{"compound": "ZIS", "space_group": "R3m", "method": "DD-r²SCANH with spin-orbit coupling", "computed E_g [eV]": 1.33, "expt.": "ZnIn2S4 (hexagonal, P63mc): optical gap = 2.44 eV (powder, hydrothermal flower-like particles about 1 um across, approximate value, UV-vis diffuse reflectance)"}
{"compound": "ZnTeO3", "space_group": "Pbca", "method": "DFT (r2SCAN)", "computed E_g [eV]": 4.01}